r2SCAN ΔSCF on r2SCAN+rVV10 geometries predicts that a Hf atom (in Cl2HHf; bonded to H and 2 Cl, and to 2 O of the surface) of the adsorbed product of the step O-HfCl3* + H2 → O-HfHCl2* + HCl (earlier: HfCl4 binds at O-H and loses Cl as HCl) on α-cristobalite SiO2(101) surface with 4.9 single silanol groups per nm² (surface concentration Γ = 0.61 nm⁻²) (remark: not checked against measurements; the product may have lower forms; less sure for a transition metal in a compound) has a Hf 4f7/2 binding energy shift relative to Hf bonded to 4 Cl in gas-phase HfCl4 of -1.49 eV, a Hf 4f7/2 binding-energy shift excluding final-state relaxation, relative to Hf coordinated to 4 Cl in gaseous HfCl4 of -0.95 eV and a final-state effect on the Hf 4f7/2 core-electron binding energy shift from Hf bonded to 4 Cl in gaseous HfCl4 of -0.54 eV.

ωB97M-V/SMD//B3LYP-D4 predicts that the aqueous cleavage of the Si-O bond of Si(CH3)(OH)2-OSi(OH)3 (a cluster model of a low-k organosilicate) by F⁻ (3 further explicit waters, etchant at 1 mol/L, associative path) (remark: this method missed its lab check; the change with temperature is unreliable) has an overall free-energy barrier ΔG‡ (80 °C, largest climb from the reactants or any earlier minimum) of 72.6 kJ/mol and a log₁₀(k_TST/s⁻¹) per bond (80 °C, [etchant] = 1 M) of 2.1.

r2SCAN on r2SCAN+rVV10 geometries predicts that a surface Si atom (bonded to 3 Ge, and to O of the adsorbate; 0.5 Å below the adsorbate-free surface's top heavy atom) beside intact adsorbed hexafluoroacetylacetone (enol) on p(2×2) asymmetric-dimer phase of clean Si0.5Ge0.5(100) (surface concentration Γ = 0.82 nm⁻²) (remark: one random arrangement of the alloy) has a ground-state QTAIM charge of Si of 1.04 e and a Bader charge of Si with the core hole (hole charge included) of 0.33 e.

transition-state theory on optB88-vdW//r2SCAN+rVV10 predicts that tris(dimethylamino)silane adsorbed on a full inhibitor layer of aniline (bound by aniline → C6H6N* + ½ H2; 1.9 per nm²) on clean (0001) facet of Ru (1.57 nm² supercell, gas pressure 10 Pa) (remark: not checked against measurements; with estimated vibrations) has a log₁₀ of the equilibrium fractional surface coverage of the undissociated molecule at 250 °C, reactions excluded of -5.0.

r2SCAN+rVV10 gives the reaction nPrCOOH → C4H7O2* + H* (by C-H scission; nPrCOOH = butanoic acid) on bare Cu(111) (0.88 nm² cell) an atoms-in-molecules (AIM) charge of the reacting Cu atom at the transition state of 0.13 e, an atoms-in-molecules (AIM) charge of the reacting C atom at the transition state of -0.09 e and an atoms-in-molecules (AIM) charge of the reacting H atom at the transition state of -0.12 e.

B3LYP-D4/C-PCM with 12 explicit outer waters gives [Ru(C2H4N4)(H2O)5]³⁺ in aqueous solution (octahedral, doublet, ligand bound by 1 ring N, protonated at ring N; ligand, in any protonation state: 3-amino-1,2,4-triazole) an avg. d(Ru–N_ring) of 2.001 Å, an average Ru–OH₂ bond length of 2.074 Å, a number of solute–H···OH₂ hydrogen bonds to the outer waters of 10 and a total number of HBs accepted from the outer solvating waters of 0.00.

r2SCAN+rVV10 gives Hf on free-standing graphene with an O_4 divacancy (O substituting rim carbons) (initial adsorption site, periodic layer of 70 atoms per supercell) a Φ (atom side) of 4.06 eV.

r2SCAN on r2SCAN+rVV10 geometries gives a Br atom (bonded to Ti; accepting 2 H bonds from N; one of 4 alike) of intact adsorbed TiBr4 on β-Si3N4 (0001) facet functionalized with NH2 at 6.0/nm² and NH at 6.0/nm² (surface concentration Γ = 0.67 nm⁻²) (remark: less sure, as electrons probably drifted into a level that the hole pulls down) a Bader charge of Br with the core hole (hole charge included) of 0.08 e and a change in adsorbate Bader electron population from the ground state to the core-hole state (overestimates electron transfer) of 0.20.